Relaxed structures from a DFT study of an ordered monolayer of the thiol C11H22S (R-SH → RS* + ½ H2, R = undec-10-enyl) on bare Al(111)

They can include metastable forms, forms that only their symmetry keeps from distorting, and reference structures, such as a clean host or a free molecule. Many lattices were held, and may come from another functional. Learned potentials proposed many of the starting structures, and made any amorphous part.

A slab (12 Al, 11 C, 21 H and 1 S atoms), relaxed in rev-vdW-DF2 with the first 6 atoms held:
45
Lattice="-4.2304 -2.4424 0 0 -4.8848 0 0 0 42" pbc="T T F"
Al -2.82 -3.257 1
Al 0 -3.257 1
Al -1.41 -0.814 1
Al -1.41 -4.071 3.303
Al -2.82 -1.628 3.303
Al 0 -1.628 3.303
Al -2.854 -4.855 5.66
Al -1.414 -2.466 5.658
Al -4.197 -7.295 5.923
Al -1.615 -5.806 7.897
Al -2.996 -3.39 8.322
Al -0.225 -3.341 8.322
S -3.587 -6.95 10.298
H -0.904 -1.44 10.687
C -0.601 -0.562 11.281
H -1.493 -4.807 11.401
H -3.307 -3.982 12.452
C -0.028 -1.002 12.622
H -1.207 -2.806 12.751
H -4.013 -2.559 13.238
C -0.993 -1.918 13.376
H -1.964 -1.401 13.508
H -3.711 -5.304 14.602
C -0.461 -2.363 14.737
H -1.609 -4.194 14.849
H -0.26 -1.474 15.365
C -1.407 -3.305 15.478
H -2.386 -2.805 15.613
H -4.134 -6.71 16.701
C -0.874 -3.751 16.839
H -2.07 -5.552 16.986
H -0.654 -2.86 17.457
C -1.831 -4.664 17.602
H -2.792 -4.134 17.753
H -0.37 -0.832 18.808
C -1.283 -5.107 18.958
H -2.635 -1.909 19.24
H -0.964 -4.219 19.533
C -2.294 -5.899 19.791
H -3.196 -5.267 19.932
C -1.765 -1.415 21.138
H -2.575 -3.374 21.244
H -1.171 -5.54 21.664
C -1.977 -2.595 21.727
H -1.578 -2.822 22.718

A slab (12 Al, 11 C, 21 H and 1 S atoms), relaxed in rev-vdW-DF2 with the first 6 atoms held:
45
Lattice="-4.2304 -2.4424 0 0 -4.8848 0 0 0 42" pbc="T T F"
Al -2.82 -3.257 1
Al 0 -3.257 1
Al -1.41 -0.814 1
Al -1.41 -4.071 3.303
Al -2.82 -1.628 3.303
Al 0 -1.628 3.303
Al -2.807 -4.923 5.658
Al -0.018 -4.87 5.657
Al -1.364 -2.425 5.937
Al -3.023 -3.384 7.904
Al -1.62 -5.787 8.339
Al -0.189 -3.41 8.339
S -0.767 -2.081 10.312
H -3.107 -2.531 10.719
C -2.187 -2.721 11.296
H -2.072 -3.815 11.384
H -2.285 -5.83 12.517
C -2.269 -2.043 12.659
H -0.184 -4.662 12.816
H -1.364 -2.271 13.251
C -3.523 -2.466 13.424
H -3.532 -3.568 13.538
H -3.604 -5.593 14.684
C -3.644 -6.694 14.798
H -1.569 -4.353 14.913
H -2.767 -2.08 15.417
C -0.696 -4.634 15.533
H -0.743 -0.852 15.633
H -0.777 -2.895 16.822
C -0.831 -3.998 16.916
H -2.987 -4.071 16.995
H -4.196 -6.729 17.542
C -2.129 -4.379 17.623
H -2.194 -5.483 17.695
C -2.279 -3.772 19.017
H -2.171 -2.671 18.957
H -0.199 -1.315 18.985
H -3.746 -5.201 19.745
C -3.626 -4.106 19.666
H -1.462 -4.124 19.674
C -3.812 -3.476 21.014
H -3.535 -2.415 21.089
H -0.332 -2.715 22.074
C -0.048 -1.658 22.099
H -0.17 -1.137 23.051

A slab (12 Al, 11 C, 21 H and 1 S atoms), relaxed in rev-vdW-DF2 with the first 6 atoms held:
45
Lattice="-4.2304 -2.4424 0 0 -4.8848 0 0 0 42" pbc="T T F"
Al -2.82 -3.257 1
Al 0 -3.257 1
Al -1.41 -0.814 1
Al -1.41 -4.071 3.303
Al -2.82 -1.628 3.303
Al 0 -1.628 3.303
Al -4.23 -7.288 5.631
Al -1.454 -2.478 5.629
Al -2.891 -4.856 6.061
Al -0.997 -1.06 7.875
Al -3.841 -5.985 8.444
Al -2.4 -3.453 8.433
S -2.927 -4.807 10.397
H -1.057 -1.933 10.71
C -0.163 -1.757 11.33
H -0.061 -0.666 11.458
H -0.276 -3.572 12.488
C -0.289 -2.481 12.666
H -2.443 -2.373 12.765
H -3.642 -4.699 13.3
C -1.577 -2.109 13.402
H -1.623 -1.011 13.533
H -1.645 -3.89 14.631
C -1.705 -2.792 14.763
H -3.864 -2.716 14.867
H -0.838 -2.519 15.395
C -2.996 -2.439 15.496
H -3.055 -6.224 15.619
H -3.087 -4.206 16.744
C -3.124 -3.105 16.865
H -1.051 -5.405 16.992
H -2.245 -2.842 17.485
C -0.167 -0.275 17.613
H -0.186 -4.06 17.741
H -0.372 -2.041 18.853
C -0.295 -0.944 18.981
H -2.434 -5.493 19.233
H -3.603 -3.212 19.564
C -1.494 -5.325 19.79
H -1.399 -4.224 19.901
H -3.693 -6.218 21.246
C -1.59 -1.062 21.153
C -2.725 -6.337 21.741
H -0.64 -1.187 21.69
H -2.733 -1.889 22.741

A slab (28 Al, 22 C, 42 H and 2 S atoms), relaxed in rev-vdW-DF2 with the first 14 atoms held:
94
Lattice="-9.8709 -2.4424 0 0 -4.8848 0 0 0 42" pbc="T T F"
Al -7.051 -5.699 1
Al -4.23 -5.699 1
Al -8.461 -3.257 1
Al -5.641 -3.257 1
Al -2.82 -3.257 1
Al 0 -3.257 1
Al -1.41 -0.814 1
Al -8.461 -6.513 3.303
Al -7.051 -4.071 3.303
Al -4.23 -4.071 3.303
Al -1.41 -4.071 3.303
Al -5.641 -1.628 3.303
Al -2.82 -1.628 3.303
Al 0 -1.628 3.303
Al -5.638 -4.925 5.603
Al -9.85 -2.472 5.597
Al -1.412 -2.483 5.581
Al -7.074 -2.433 5.616
Al -4.215 -2.446 5.62
Al -2.875 -4.88 5.737
Al -8.398 -4.871 5.786
Al -5.676 -3.234 7.834
Al -0.05 -3.41 7.922
Al -1.397 -0.957 7.867
Al -4.247 -5.786 8.17
Al -8.505 -3.306 8.223
Al -2.805 -3.324 8.177
Al -7.078 -5.73 8.272
S -3.659 -4.48 10.15
S -8.094 -4.554 10.27
H -6.198 -3.055 10.531
H -1.794 -1.12 10.55
C -2.383 -5.32 11.19
H -0.848 -3.796 11.187
C -6.959 -3.456 11.227
H -7.573 -2.603 11.567
C -1.48 -4.335 11.92
H -2.954 -1.059 11.902
H -5.715 -5.028 12.015
C -6.287 -4.161 12.394
H -2.097 -3.568 12.426
H -9.862 -3.378 12.45
H -4.65 -2.757 12.396
H -8.866 -6.039 13.018
C -0.6 -0.16 12.954
H -7.051 -4.557 13.087
C -5.348 -3.204 13.132
H -5.933 -2.363 13.553
C -9.562 -6.531 13.726
H -1.252 -0.701 13.671
H -3.941 -4.7 13.817
C -4.542 -3.873 14.244
H -0.302 -3.274 14.163
H -2.942 -2.419 14.253
H -8.182 -3.17 14.418
C -8.774 -2.336 14.842
H -7.105 -5.844 14.921
H -5.234 -4.346 14.969
C -3.625 -2.9 14.982
H -4.231 -2.078 15.411
H -9.488 -2.805 15.549
C -7.85 -6.279 15.615
H -2.202 -4.384 15.664
H -8.439 -5.423 15.998
H -1.177 -2.119 16.038
C -2.797 -3.551 16.09
H -6.527 -2.922 16.397
H -3.472 -4.012 16.838
C -1.862 -2.564 16.788
C -7.124 -2.071 16.778
H -5.425 -5.61 16.91
H -2.453 -1.721 17.196
H -0.474 -4.061 17.513
H -7.872 -2.511 17.467
C -6.221 -6.008 17.568
H -9.241 -4.291 17.736
H -6.81 -5.132 17.902
C -1.036 -3.193 17.909
H -4.921 -2.62 18.48
C -0.052 -2.199 18.538
H -1.711 -3.599 18.688
C -5.576 -1.786 18.795
H -0.592 -1.303 18.896
H -8.632 -6.191 19.448
H -6.384 -2.235 19.408
C -4.804 -5.699 19.636
C -9.108 -5.222 19.654
H -2.941 -1.827 19.704
H -5.36 -4.809 19.962
C -3.526 -0.951 20.001
H -3.022 -5.09 20.62
C -8.927 -4.653 20.849
H -9.39 -3.693 21.098
H -8.314 -5.123 21.62

A slab (28 Al, 22 C, 42 H and 2 S atoms), relaxed in rev-vdW-DF2 with the first 14 atoms held:
94
Lattice="-9.8709 -2.4424 0 0 -4.8848 0 0 0 42" pbc="T T F"
Al -7.051 -5.699 1
Al -4.23 -5.699 1
Al -8.461 -3.257 1
Al -5.641 -3.257 1
Al -2.82 -3.257 1
Al 0 -3.257 1
Al -1.41 -0.814 1
Al -8.461 -6.513 3.303
Al -7.051 -4.071 3.303
Al -4.23 -4.071 3.303
Al -1.41 -4.071 3.303
Al -5.641 -1.628 3.303
Al -2.82 -1.628 3.303
Al 0 -1.628 3.303
Al -8.478 -4.915 5.608
Al -5.68 -4.895 5.603
Al -2.803 -4.916 5.596
Al -0.029 -4.884 5.634
Al -4.263 -2.454 5.596
Al -7.047 -2.437 5.703
Al -1.369 -2.429 5.77
Al -4.217 -5.724 7.913
Al -2.885 -3.361 7.867
Al -8.531 -3.31 7.916
Al -7.187 -5.703 8.106
Al -5.688 -3.326 8.053
Al -0.095 -3.38 8.307
Al -1.472 -0.913 8.312
S -5.78 -1.713 9.92
S -0.694 -2.12 10.337
H -2.803 -3.333 10.433
C -2.162 -2.843 11.193
H -7.24 -3.95 11.271
H -8.27 -2.557 11.633
H -2.735 -1.99 11.596
C -6.143 -2.136 11.701
H -1.216 -4.67 11.853
C -7.328 -3.06 11.923
H -5.211 -2.599 12.066
H -6.274 -6.055 12.219
H -3.705 -4.87 12.232
C -1.798 -3.838 12.291
C -3.054 -4.379 12.985
H -1.143 -3.351 13.036
H -8.528 -5.289 13.102
C -7.364 -3.483 13.394
H -3.642 -3.528 13.384
H -6.406 -3.986 13.641
H -9.481 -3.89 13.606
C -8.517 -4.409 13.774
H -2.187 -1.33 13.754
H -7.399 -2.58 14.035
C -2.763 -5.349 14.133
H -4.69 -1.454 14.095
C -4.033 -5.839 14.833
H -2.109 -4.851 14.873
H -9.578 -6.673 15.013
H -4.604 -4.964 15.199
C -8.411 -4.864 15.23
H -7.438 -5.375 15.377
H -0.639 -2.831 15.566
C -9.537 -5.791 15.682
H -3.196 -2.781 15.652
H -8.384 -3.973 15.888
H -5.695 -2.91 15.928
C -3.777 -1.905 16.003
C -5.068 -2.379 16.671
H -3.143 -1.4 16.757
H -0.689 -0.735 16.934
H -5.654 -1.492 16.986
C -9.379 -6.258 17.129
H -8.409 -6.782 17.237
H -1.608 -4.212 17.481
C -0.637 -4.733 17.595
H -4.283 -4.182 17.609
H -9.324 -5.375 17.795
H -6.786 -4.279 17.889
C -4.848 -3.273 17.892
C -6.168 -3.663 18.569
H -4.219 -2.731 18.623
H -6.734 -2.727 18.743
H -1.704 -2.152 18.925
C -0.487 -0.308 19.053
H -9.39 -3.281 19.161
C -1.608 -1.207 19.479
H -7.562 -5.788 19.721
H -0.442 -4.312 19.72
C -6 -4.361 19.886
C -6.75 -5.375 20.327
C -2.499 -0.922 20.432
H -5.205 -3.965 20.533
H -3.317 -1.602 20.681
H -2.44 -4.875 21.003
H -6.596 -5.821 21.312

A slab (28 Al, 22 C, 42 H and 2 S atoms), relaxed in rev-vdW-DF2 with the first 14 atoms held:
94
Lattice="-9.8709 -2.4424 0 0 -4.8848 0 0 0 42" pbc="T T F"
Al -7.051 -5.699 1
Al -4.23 -5.699 1
Al -8.461 -3.257 1
Al -5.641 -3.257 1
Al -2.82 -3.257 1
Al 0 -3.257 1
Al -1.41 -0.814 1
Al -8.461 -6.513 3.303
Al -7.051 -4.071 3.303
Al -4.23 -4.071 3.303
Al -1.41 -4.071 3.303
Al -5.641 -1.628 3.303
Al -2.82 -1.628 3.303
Al 0 -1.628 3.303
Al -8.499 -4.89 5.611
Al -5.63 -4.893 5.605
Al -2.85 -4.902 5.624
Al -7.092 -2.467 5.591
Al -1.41 -2.468 5.618
Al -4.254 -2.408 5.623
Al -9.855 -7.319 5.767
Al -7.034 -5.69 7.854
Al -5.668 -3.267 7.901
Al -2.85 -3.303 7.949
Al -1.471 -0.909 7.928
Al -8.506 -3.329 8.201
Al -0.056 -3.29 8.23
Al -4.251 -5.72 8.341
S -8.919 -6.808 10.154
H -5.618 -3.999 10.483
S -4.078 -5.884 10.61
H -1.057 -0.726 10.797
C -5.058 -4.49 11.302
H -1.622 -3.261 11.328
C -0.326 -0.104 11.343
H -4.347 -3.739 11.682
H -6.779 -5.613 11.973
H -9.649 -3.194 12.048
C -1.008 -3.828 12.056
H -7.239 -3.144 12.257
C -6.023 -4.927 12.397
H -0.24 -3.126 12.433
H -2.659 -4.987 12.843
C -6.7 -3.714 13.039
H -5.474 -5.502 13.169
C -1.887 -4.292 13.221
H -3.132 -2.521 13.225
H -5.924 -3.027 13.425
H -8.471 -4.72 13.787
H -1.275 -4.874 13.937
C -2.546 -3.12 13.949
H -8.804 -2.235 14.122
C -7.658 -4.074 14.173
H -1.759 -2.44 14.332
H -4.242 -4.219 14.723
H -7.121 -4.688 14.924
C -8.255 -2.848 14.863
C -3.448 -3.55 15.106
H -4.644 -1.747 15.112
H -7.433 -2.204 15.23
H -0.147 -1.379 15.669
H -2.866 -4.156 15.828
C -4.085 -2.37 15.838
H -0.448 -3.79 16.039
C -9.181 -3.192 16.03
H -3.286 -1.715 16.24
H -5.84 -3.406 16.562
C -9.736 -6.849 16.75
H -8.628 -3.821 16.756
H -6.141 -5.82 17.01
C -5.02 -2.787 16.973
H -8.893 -6.211 17.077
H -1.62 -0.443 17.632
H -4.475 -3.437 17.683
C -5.609 -1.594 17.724
C -0.732 -4.754 17.96
H -4.791 -5.864 18.149
H -1.737 -2.826 18.097
H -7.393 -2.596 18.411
H -0.167 -0.541 18.635
C -1.186 -3.523 18.754
C -6.568 -2.003 18.853
H -7.736 -5.016 18.963
H -0.279 -2.985 19.094
C -7.133 -5.703 19.574
H -6.05 -2.671 19.564
H -3.557 -2.425 19.706
C -2.025 -3.871 19.948
C -3.161 -3.259 20.293
H -1.649 -4.692 20.574
C -6.925 -5.406 20.859
H -3.729 -3.555 21.178
H -7.344 -4.507 21.317
H -6.316 -6.05 21.501

A slab (16 Al, 11 C, 21 H and 1 S atoms), relaxed in rev-vdW-DF2 with the first 8 atoms held:
49
Lattice="2.8203 4.8848 0 -2.8203 4.8848 0 0 0 42" pbc="T T F"
Al 0 1.628 1
Al -1.41 4.071 1
Al 1.41 4.071 1
Al 0 6.513 1
Al 0 3.257 3.303
Al -1.41 5.699 3.303
Al 1.41 5.699 3.303
Al 0 8.141 3.303
Al -1.381 2.416 5.651
Al -2.807 4.88 5.655
Al 0.039 4.877 5.651
Al 1.396 2.455 5.773
Al -1.423 4.081 7.936
Al 0.089 6.464 7.964
Al 0.039 1.59 8.286
Al 1.464 4.055 8.284
S 0.507 2.974 10.251
H -0.409 6.422 10.759
H 0.46 8.726 11.117
C -0.999 7.152 11.346
C -0.11 8.241 11.933
H -1.535 6.597 12.136
H 2.08 4.142 12.39
H 1.476 6.888 12.512
H -0.446 4.322 12.749
C 0.861 7.684 12.978
C -1.04 3.871 13.567
H 0.287 7.199 13.791
H -1.657 4.69 13.989
H 0.501 2.504 14.232
H 1.427 4.857 14.413
C -0.102 3.337 14.649
C 0.835 4.398 15.228
H -0.7 2.892 15.468
H 0.231 5.22 15.664
H -0.42 7.927 15.881
H -2.272 5.33 16.141
C 1.778 3.857 16.303
C 2.677 4.936 16.909
H 1.179 3.386 17.106
H 2.046 5.791 17.221
H -1.467 3.637 17.826
C -2.159 4.448 18.121
C -1.403 5.549 18.802
H -0.048 8.884 18.846
H 0.5 4.628 18.934
H 0.831 1.564 19.037
C -0.112 5.51 19.141
H 0.378 6.344 19.649

A slab (16 Al, 11 C, 21 H and 1 S atoms), relaxed in rev-vdW-DF2 with the first 8 atoms held:
49
Lattice="-5.6405 0 0 0 -4.8848 0 0 0 42" pbc="T T F"
Al -2.82 -3.257 1
Al 0 -3.257 1
Al -4.23 -0.814 1
Al -1.41 -0.814 1
Al -4.23 -4.071 3.303
Al -1.41 -4.071 3.303
Al -2.82 -1.628 3.303
Al 0 -1.628 3.303
Al -1.386 -2.463 5.626
Al -2.821 -0.016 5.642
Al -5.591 -4.88 5.656
Al -4.257 -2.424 5.805
Al -2.729 -3.319 7.94
Al -1.393 -0.842 7.897
Al -5.564 -3.316 8.197
Al -4.178 -0.845 8.222
S -5.103 -1.951 10.194
H -3.127 -3.281 10.727
H -2.413 -0.916 11.043
C -3.76 -2.58 11.302
C -2.937 -1.433 11.872
H -4.266 -3.154 12.098
H -3.612 -0.687 12.331
H -1.253 -2.665 12.442
H -0.533 -0.272 12.597
C -1.91 -1.903 12.904
C -1.06 -0.754 13.445
H -2.432 -2.407 13.742
H -1.722 -4.864 13.876
H -5.016 -1.964 14.064
H -4.306 -4.429 14.217
C -0.042 -1.194 14.497
C -4.84 -0.045 15.05
H -0.57 -1.692 15.336
H -5.505 -4.161 15.488
H -3.163 -1.267 15.683
H -2.342 -3.811 15.88
C -3.83 -0.491 16.106
C -2.994 -4.228 16.671
H -4.376 -0.985 16.935
H -3.667 -3.406 16.975
H -1.381 -0.509 17.571
C -2.136 -4.645 17.873
H -5.125 -4.203 18.616
C -1.478 -3.486 18.555
H -2.801 -0.267 18.604
H -2.146 -2.656 18.824
C -0.18 -3.395 18.858
H -5.41 -2.521 19.369

A slab (16 Al, 11 C, 21 H and 1 S atoms), relaxed in rev-vdW-DF2 with the first 8 atoms held:
49
Lattice="2.8203 4.8848 0 -2.8203 4.8848 0 0 0 42" pbc="T T F"
Al 0 1.628 1
Al -1.41 4.071 1
Al 1.41 4.071 1
Al 0 6.513 1
Al 0 3.257 3.303
Al -1.41 5.699 3.303
Al 1.41 5.699 3.303
Al 0 8.141 3.303
Al 2.789 4.868 5.643
Al -0.006 4.87 5.657
Al 1.389 7.294 5.656
Al -1.392 7.334 5.773
Al -1.383 4.06 7.939
Al -0.061 1.531 7.966
Al 0.021 6.441 8.238
Al 1.355 3.988 8.316
S -0.421 7.727 10.243
H -1.91 5.848 10.698
C -1.372 6.568 11.341
H 0.469 5.486 11.642
H 0.703 2.272 11.9
C -0.371 5.868 12.257
H -1.31 3.921 12.352
H 0.068 6.612 12.948
C -0.959 4.701 13.055
H 1.005 3.894 13.465
H -1.854 5.034 13.617
H -0.643 2.074 14.011
C 0.073 4.118 14.023
C -0.39 2.857 14.752
H 0.351 4.89 14.767
H -1.218 7.007 15.181
H -1.328 3.07 15.303
H 0.021 0.241 15.738
C 0.658 2.318 15.728
C 0.221 1.052 16.465
H 0.896 3.102 16.474
H -0.628 5.192 16.99
H 2.077 6.131 16.974
C -1.572 5.471 17.497
H 0.591 8.284 17.731
H -1.325 6.32 18.162
C -2.055 4.294 18.357
H 2.601 4.563 18.792
H -0.948 1.874 19.192
C -1.104 3.97 19.47
C -0.642 2.752 19.767
H -0.779 4.825 20.078
H 0.046 2.585 20.599
